Computed values

With r2SCAN+rVV10, we obtain for a free-standing (100) slab of tetragonal (P42/nmc) HfO<sub>2</sub> with 12 cation layers (clean slab, indexed to a 3.6 × 3.6 × 5.2 Å bulk cell) (remark: not checked against measurements; it may have no barrier to the lower form; only metastable) a surface energy σ (mean of both faces) of 1.86 J/m², an E − E(bulk monoclinic P21/c) of 482.8 meV per cation, an energy relative to the most stable structure found for this film of 29 meV per cation and an absolute electrostatic potential energy difference between the vacuum regions on either side of the slab of 0.97 eV.